Simulation summary

| Compound | Symmetry | System | Functional | Remark | Result |
|---|---|---|---|---|---|
| PtBi2 | I4/mmm | - | optB88-vdW | - | density of states within about 0.2 eV of the Fermi energy 0.488 states/eV per atom |
| WReSSe3 | P3m1 | - | GGA-PBE | doubtful: it includes the strain energy of another functional's geometry | formation energy -0.3 eV atom⁻¹ |
| Al2MoO6 | P-31m | - | HSE06@PBE | - | computed direct band gap 3.926 eV |
| TaWS4 | - | two-dimensional (2D) nanosheet | GGA-PBEsol | - | formation energy -1.1 eV atom⁻¹ |
| β-antimony(III,V) oxide | - | uniaxial [001] strain of +0.8% | PBEsol+D3(BJ) | - | energy relative to the unstrained structure 0.393 meV/atom; tension-positive uniaxial stress 1.271 GPa |
| tetragonal Sn3Se2Te | I4/mmm, No. 139 | (100) in-plane biaxial strain of -1% | GGA-PBEsol | - | unit-cell parameter c 18.00 Å; mass per unit volume 6.419 g/cm3; mean nearest-neighbour distance 2.951 Å; shortest Se nearest-neighbour distance 2.924 Å; longest Se–X distance (X = first-shell neighbor) 3.040 Å; lattice strain Δd/d0 of the (100) planes 1.026 % |
| monoclinic Ag2In2Sn | Cm, No. 8 | - | DFT-LDA | doubtful: it includes the strain energy of another functional's geometry | formation energy 0.1 eV atom⁻¹ |
| tetragonal AgAl4 | I4/mmm, No. 139 | - | MS2 | - | density of states within about 0.2 eV of the Fermi energy 0.320 states/eV per atom |
| orthorhombic Rb2Ni3S4 | Fmmm, No. 69 | - | GGA-PBEsol | doubtful | orientationally averaged effective hole mass (harmonic average) 2.006 m_e |
| rhombohedral IGZO (InGaZnO4) | R3m, No. 160 | under uniaxial strain of -1.5% in the [11-20] direction, other dimensions fixed | GGA-PBEsol | - | energy relative to the unstrained structure 2.264 meV/atom; tension-positive uniaxial stress -3.923 GPa |
| trigonal Co2NiSi6 | P-3m1, No. 164 | - | MACE-MPA-0 (machine-learned potential) | - | mean atomic volume 13 Å3/atom |
| Al3AsSb2 | Imm2 | - | PET-MAD-S 1.6 (machine-learned potential) | - | formation energy -0.4 eV atom⁻¹ |
| BaSb2O6 | P-31m | - | RPBE | doubtful | orientationally averaged effective hole mass (harmonic average) 4.648 m_e |
| tetragonal CdPbSe2 | P4/mmm, No. 123 | - | PET-OMat-S (machine-learned potential) | - | bulk modulus K 48 GPa |
| rhombohedral LaAgO2 | R-3m, No. 166 | uniaxial [0001] strain of +2% | r2SCAN meta-GGA | without LO-TO splitting | highest optical phonon frequency at Γ 560 cm-1 |
| orthorhombic Ti2CSi | Pmmn, No. 59 | - | GGA-PBE | - | density of states within about 0.2 eV of the Fermi energy 0.400 states/eV per atom |